DFT results

| Crystal | Space group | Case | Method | Remark | Result |
|---|---|---|---|---|---|
| Rb2Sr(SeO4)2 | R-3m | - | HSE | - | electronic permittivity 2.61; refractive index 1.62; birefringence 0.019; reflectance below the gap 0.055; electronic polarisability 17.6 Å³ per formula unit |
| CdSb2 | I4122 | electrons | r²SCAN + SOC | The undoped crystal's own electrons and holes change the coefficient by 10 μV/K or more up to 10¹⁸ per cm³ at 300 K, up to 10¹⁹ at 600 K and up to 10¹⁹ at 900 K, and the second set's often at heavier doping and lower temperature too. Those values hang on the gap, and on giving electrons and holes the same relaxation time. r2SCAN usually makes a gap too narrow. HSE06 gives these bands a gap of 0.34 eV | Seebeck coefficient at 900 K (doping 1e+18 per cm³) -85 μV/K; Seebeck coefficient at 900 K (doping 1e+19 per cm³) -124 μV/K; Seebeck coefficient at 900 K (doping 1e+20 per cm³) -109 μV/K |
| CuIn5Se4S4 | P-42m | - | r²SCAN+rVV10 and r²SCAN | - | strongest infrared line 332 cm-1; strongest infrared line's intensity 997 km/mol; total infrared intensity 3139 km/mol; highest polar longitudinal frequency 349 cm-1 |
| tribarium silicate | P-43m | holes | r²SCAN + SOC | - | highest power factor over relaxation time (300 K) 66 ×10¹⁰ W/(m K² s); highest power factor over relaxation time (600 K) 110 ×10¹⁰ W/(m K² s); highest power factor over relaxation time (900 K) 130 ×10¹⁰ W/(m K² s) |
| Ag2CdSiO4 | I-4 | - | r²SCAN | signs depend on the cell's orientation | piezoelectric stress coefficient (e14) -0.09 C/m²; piezoelectric stress coefficient (e15) -0.23 C/m²; piezoelectric stress coefficient (e31) -0.66 C/m²; piezoelectric stress coefficient (e36) 0.06 C/m² |
| SrV2F12 | P-4m2 | - | r²SCAN+rVV10 and r²SCAN | - | mean electronic permittivity 2.32 |
| Cs2P3 | Fmmm | holes | HSE06 + SOC | - | Seebeck coefficient at 900 K (doping 1e+18 per cm³) 655 μV/K; Seebeck coefficient at 900 K (doping 1e+19 per cm³) 460 μV/K; Seebeck coefficient at 900 K (doping 1e+20 per cm³) 269 μV/K; Seebeck coefficient at 900 K (doping 1e+21 per cm³) 114 μV/K |
| BaTa2N4 | Cc | - | r²SCAN | - | elastic constant (C11) 79.9 GPa; elastic constant (C12) 35.7 GPa; elastic constant (C13) 52.1 GPa; elastic constant (C22) 44.5 GPa; elastic constant (C23) 17.1 GPa; elastic constant (C33) 58.1 GPa |